Computed values

Task: estimate the DFT (LDA) result for tetragonal Mo$_{5}$Ge$_{3}$ (space group I4/mcm) (uniaxial strain ε = +1.5% along [001]).
Answer: calculated band gap 0.00 eV
As measured, unstrained Mo5Ge3 (I4/mcm) has a band gap of 0 eV (metallic, no gap).

Task: estimate the DFT (r2SCAN) result for rhombohedral Ga$_{2}$InB$_{2}$P$_{5}$ (space group R3m).
Answer: density 4.040 g/cm³, mean distance to the nearest neighbour 2.150 Å, lattice constant a 3.656 Å, lattice constant c 45.88 Å and mean distance from the P site to its first shell of neighbours 2.219 Å

Task: estimate the SevenNet-l3i5+D3(BJ) (machine-learned potential) result for trigonal Sn$_{3}$TiS$_{8}$ (space group P3m1) (uniaxial strain ε = +1% along [1$\bar{1}$00]).
Answer: volume 21.8 Å³/atom

Q: What does PET-OMAD-S (machine-learned potential) give for triclinic Si$_{4}$CSn$_{2}$Ge (space group P1) (ordered Cm structure with 33% unlike-atom pairs)?
A: The energy relative to the Cm order with 100% unlike pairs is -3.191 meV/atom.

Task: estimate the DFT (PBEsol) result for Ti6C5Se (space group C2/m).
Answer: density of states within about 0.4 eV of the Fermi level 0.314 states/eV per atom

Q: What does MACE-MPA-0 (machine-learned potential) give for Na3TaS4 (space group I-42m)?
A: The bulk modulus is 22 GPa.

Task: estimate the r2SCAN+SOC result for hexagonal Zn$_{3}$Ga$_{2}$RuLa$_{3}$ (space group P$\bar{6}$2m).
Answer: calculated band gap 0.00 eV

Q: What does hybrid DFT (HSE06) give for monoclinic Al$_{4}$Ga$_{2}$N$_{3}$P$_{3}$ (space group Cm)?
A: The lattice constant a is 18.12 Å, the lattice constant b is 3.487 Å, the lattice constant c is 5.695 Å, the density is 3.528 g/cm³, the mean distance to the nearest neighbour is 2.023 Å and the β of the conventional cell is 90.21 °.